Crystal  Symmetry  Case  Theory  Remark  Result
3C-SiC  F-43m  Ca on Si's site  DD-RSH-CAM  a charge may not be stable  maximum stable charge state 2 e; minimum stable charge state -2 e
ScAl7N8  No. 8  Fe_Al, ordered alloy, Wyckoff position 2a, coordinated by 4 N at an average distance of 1.91 Å  DD-RSH-CAM  a charge may not be stable; this method missed its lab check  maximum stable charge state 2 e
rhombohedral Sb2Te3  R-3m  P on Te's site, on the 6c site with 3 Sb neighbours at a mean 3.00 Å  HSE  this method missed its lab check  maximum stable charge state 0.00 e; minimum stable charge state -1 e
sphalerite ZnTe  -  Ge_Te  r2SCAN+rVV10 with HSE06 band edges  -  maximum stable charge state 1 e; minimum stable charge state -2 e
cristobalite-like GeSe2  I-42d  Mg on Ge's site  r2SCAN+rVV10 with HSE06 band edges  a further charge may be stable  maximum stable charge state 0.00 e; minimum stable charge state -2 e
ferroelectric orthorhombic HfO2  -  Ir_Hf  r2SCAN with HSE06 band edges  the carriers may be the host's own; a charge may not be stable  maximum stable charge state 3 e
anatase (TiO2)  -  Li_i  r2SCAN with HSE06 band edges  a lower state may be missing  maximum stable charge state 1 e; minimum stable charge state 0.00 e
gamma-InSe  No. 160  Sn_Se, site 3a, first coordination shell 3 × In, average site–In distance 2.65 Å  HSE  a further charge may be stable  maximum stable charge state 0.00 e
β-Si3N4  P63/m  Cd on Si's site  r2SCAN with HSE06 band edges  a further charge may be stable  maximum stable charge state 0.00 e; minimum stable charge state -2 e
2H-WS2  P63/mmc  Ti on W's site  HSE  this method missed its lab check  maximum stable charge state 0.00 e; minimum stable charge state -2 e
rutile GeO2  -  Al_i  r2SCAN with HSE06 band edges  a lower state may be missing; a further charge may be stable  maximum stable charge state 3 e; minimum stable charge state 2 e
diamond-cubic Ge  No. 227  C_i  DD-RSH-CAM  a lower state may be missing; this method missed its lab check  maximum stable charge state 1 e; minimum stable charge state -1 e